Simulation summary

r2SCAN+rVV10 gives CrNi$_{2}$Ag (space group P4/mmm) a D(E) averaged from about 0.2 eV below to about 0.2 eV above E$_{F}$ of 0.812 states/eV per atom and an average Fermi velocity of 3.233 10⁵ m/s. r2SCAN+SOC predicts that Cu$_{2}$HgSnSe$_{2}$Te$_{2}$ (space group Fmm2) has a D(E) averaged from about 0.2 eV below to about 0.2 eV above E$_{F}$ of 0.067 states/eV per atom. vdW-DF3-opt1 gives Ti2Co2Al (space group Immm) a D(E) averaged from about 0.2 eV below to about 0.2 eV above E$_{F}$ of 0.690 states/eV per atom. rVV10 gives GeSn$_{2}$Se$_{6}$ (space group C2/m) a D(E) averaged from about 0.2 eV below to about 0.2 eV above E$_{F}$ of 0.230 states/eV per atom, an isotropic shear modulus μ (Hill approximation) of 14.40 GPa, a Hill Young's modulus E$_{H}$ of 38.05 GPa and a Poisson's ratio (Voigt–Reuss–Hill average) of 0.321. AM05 predicts that Rh$_{4}$Co (space group I4/m) (remark: doubtful: the run may have ended in a false, metastable or unconverged electronic or spin state) has a D(E) averaged from about 0.2 eV below to about 0.2 eV above E$_{F}$ of 1.614 states/eV per atom and a largest on-site spin moment of 0.000 μB. PBEsol+SOC predicts that La$_{2}$AlCd (space group P4/mmm) (constrained to the La$_{2}$InCd lattice) has a D(E) averaged from about 0.2 eV below to about 0.2 eV above E$_{F}$ of 0.953 states/eV per atom and an average Fermi velocity of 2.453 10⁵ m/s. TM gives Ga$_{2}$AlP$_{2}$As (space group P$\bar{3}$m1) a D(E) averaged from about 0.2 eV below to about 0.2 eV above E$_{F}$ of 0.406 states/eV per atom. LDA (VWN) predicts that YAlGe (space group P$\bar{6}$m2) has a D(E) averaged from about 0.2 eV below to about 0.2 eV above E$_{F}$ of 0.215 states/eV per atom and an average Fermi velocity of 4.018 10⁵ m/s. LAK gives Zr$_{2}$Ti$_{2}$GeSi (space group P4mm) (+2% biaxial strain parallel to (001), zero out-of-plane strain) a D(E) averaged from about 0.2 eV below to about 0.2 eV above E$_{F}$ of 0.831 states/eV per atom, a strain energy per atom of 14.16 meV atom⁻¹ and a mean in-plane stress σ$_{∥}$ (positive = tensile) of 5.760 GPa. optB88-vdW predicts that ZrIr2SSe5 (space group Cm) has a D(E) averaged from about 0.2 eV below to about 0.2 eV above E$_{F}$ of 0.483 states/eV per atom. DFT-HSE06 predicts that Mg$_{2}$Pd (space group I4/mcm) (remark: doubtful) has a D(E) averaged from about 0.2 eV below to about 0.2 eV above E$_{F}$ of 0.184 states/eV per atom. vdW-DF3-opt2 predicts that TiNbGaAl (space group Pmmm) (+2% biaxial strain parallel to (100), zero out-of-plane strain) has a D(E) averaged from about 0.2 eV below to about 0.2 eV above E$_{F}$ of 0.562 states/eV per atom, an average Fermi velocity of 4.760 10⁵ m/s, a strain energy per atom of 10.45 meV atom⁻¹ and a mean in-plane stress σ$_{∥}$ (positive = tensile) of 5.342 GPa. DFT-PBEsol gives B11 TiAu (space group P4/nmm) (+2.25% shear strain between [110] and [001]) a D(E) averaged from about 0.2 eV below to about 0.2 eV above E$_{F}$ of 0.522 states/eV per atom, an average Fermi velocity of 4.165 10⁵ m/s, a strain energy per atom of 2.556 meV atom⁻¹ and a tangential stress of 2.232 GPa. DFT-r2SCAN predicts that Sc$_{2}$WB$_{6}$ (space group P6/mmm) has a D(E) averaged from about 0.2 eV below to about 0.2 eV above E$_{F}$ of 0.112 states/eV per atom. DFT-r2SCAN gives TiPdAu (space group I4mm) a D(E) averaged from about 0.2 eV below to about 0.2 eV above E$_{F}$ of 0.461 states/eV per atom and an average Fermi velocity of 4.081 10⁵ m/s. PBEsol+SOC gives Mn2CoGe (space group F-43m) (+1.5% uniaxial strain along [001]) (remark: doubtful) a D(E) averaged from about 0.2 eV below to about 0.2 eV above E$_{F}$ of 1.091 states/eV per atom, a largest on-site spin moment of 3.132 μB and a largest orbital moment magnitude on any atom of 0.054 μB.